Simulation summary

r2SCAN+U shifted to the HSE06 gap gives tetragonal GaHfMoO₆ (P4₂nm, tetragonal) a refractive index at 589 nm (across c) of 2.47 and a refractive index at 589 nm (along c) of 2.52. r2SCAN+rVV10 shifted to the HSE06 gap gives triclinic Nd₂(C₂O₄)₃·6H₂O (P1̄, triclinic) a refractive index at 589 nm (at 47° from a) of 1.59, a refractive index at 589 nm (at 43° from b) of 1.64 and a refractive index at 589 nm (at 30° from c) of 1.64. r2SCAN+rVV10 shifted to the HSE06 gap gives monoclinic Ba₆BiAs₂P (P2₁/c, monoclinic) a refractive index at 589 nm (at 11° from a) of 3.64, a refractive index at 589 nm (at 22° from c) of 3.76 and a refractive index at 589 nm (along b) of 3.78. r2SCAN shifted to the HSE06 gap gives NH4BePO4 (Pna21) a refractive index at 589 nm (along a) of 1.58, a refractive index at 589 nm (along b) of 1.56 and a refractive index at 589 nm (along c) of 1.56. r2SCAN+U shifted to the HSE06 gap gives Rb2Ni(H2P2O7)2·2H2O (P-1) a refractive index at 589 nm (at 44° from a) of 1.52, a refractive index at 589 nm (at 51° from b) of 1.54 and a refractive index at 589 nm (at 25° from c) of 1.57. r2SCAN shifted to the HSE06 gap gives monoclinic Li₂PbRh₂O₆ (C2/m, monoclinic) a refractive index at 589 nm (nearly perpendicular to the ab plane) of 2.18, a refractive index at 589 nm (along b) of 3.12 and a refractive index at 589 nm (at 3° from a) of 3.14. r2SCAN+rVV10 shifted to the HSE06 gap gives tetragonal CsRbSnI₄ (I4mm, tetragonal) a refractive index at 589 nm (across c) of 2.56 and a refractive index at 589 nm (along c) of 2.21. r2SCAN shifted to the HSE06 gap predicts that trigonal Ac₃Cu₂GaO₉ (P3̄m1, trigonal) has a refractive index at 589 nm (across c) of 3.93 and a refractive index at 589 nm (along c) of 3.77.